Calculated properties

HSE06 (partly with r²SCAN force constants) + T-matrix and Boltzmann transport gives a Cl(i) center in zinc-blende GaAs (F-43m) (q = +1, without phonon-carrier scattering) (remark: the same calculation in r2SCAN missed its lab check on dopants that give free carriers; the defect's scattering is probably a little low; from a small supercell, whose images affect the defect strongly; rough, as an atom is too loosely held to be harmonic) a defect concentration nd that lowers κL by 10% at 300 K of 7e+18 cm^-3 and a defect concentration nd that lowers κL by 50% at 300 K of 1.2e+20 cm^-3.

HSE06 (partly with r²SCAN force constants) + T-matrix and Boltzmann transport predicts that a Pb(Ga) center in β-Ga2O3 (C2/m) (octahedral Ga site, +1 charge state, free-carrier scattering neglected, directionally averaged) (remark: the same calculation in r2SCAN missed its lab check on dopants that give free carriers; the defect's scattering is probably a little low) has a defect concentration nd that lowers κL by 10% at 300 K of 3e+19 cm^-3 and a defect concentration nd that lowers κL by 50% at 300 K of 6.7e+20 cm^-3.

r²SCAN + T-matrix and Boltzmann transport predicts that a Zn(i) center in cubic AlSb (charge state q = 0) (remark: this method missed its lab check) has a defect concentration nd that lowers κL by 10% at 300 K of 4.1e+18 cm^-3 and a defect concentration nd that lowers κL by 50% at 300 K of 5.8e+19 cm^-3.

HSE06 (partly with r²SCAN force constants) + T-matrix and Boltzmann transport gives a Li(C) center in 4H-SiC (4H phase, Li displaced from the quasi-cubic C site into an interstitial-vacancy-like geometry, +1 charge state, without phonon-electron scattering, isotropic average) (remark: the same calculation in r2SCAN missed its lab check on dopants that give free carriers; the defect's scattering is probably a little low; from a small supercell, whose images affect the defect strongly) a defect concentration nd that lowers κL by 10% at 300 K of 1.9e+18 cm^-3 and a defect concentration nd that lowers κL by 50% at 300 K of 3.1e+19 cm^-3.

r²SCAN + T-matrix and Boltzmann transport gives a F(i) center in diamond (C) (q = -1, without phonon-carrier scattering) (remark: this method missed its lab check on dopants that give free carriers; may not be converged in the phonon mesh; rough, as an atom is too loosely held to be harmonic) a defect concentration nd that lowers κL by 10% at 300 K of 2.8e+18 cm^-3 and a defect concentration nd that lowers κL by 50% at 300 K of 4.7e+19 cm^-3.

r²SCAN + T-matrix and Boltzmann transport predicts that a Cr(Ge) center in diamond-cubic Ge (charge state 0, 2 unpaired spins) (remark: this method missed its lab check; leaves out scattering by the defect's spin or reorientation) has a defect concentration nd that lowers κL by 10% at 300 K of 1.2e+19 cm^-3 and a defect concentration nd that lowers κL by 50% at 300 K of 2.2e+20 cm^-3.

PBEsol (partly with r²SCAN force constants) + T-matrix and Boltzmann transport gives vanadium on the In site in ZB InAs (charge state 0, 2 unpaired spins) (remark: the same calculation in r2SCAN missed its lab check; leaves out scattering by the defect's spin or reorientation; the host's gap nearly or wholly closes in this functional) a defect concentration nd that lowers κL by 10% at 300 K of 2.1e+19 cm^-3 and a defect concentration nd that lowers κL by 50% at 300 K of 3.6e+20 cm^-3.